{"compound": "LiCuGa2Se3S", "space_group": "P1", "method": "rMS-RPBEl", "remark": "doubtful: it includes the strain energy of another functional's geometry", "ΔH_mix relative to LiCuGa2Se4 (I-4) and LiCuGa2S4 (I-4) [meV/atom]": 3.741}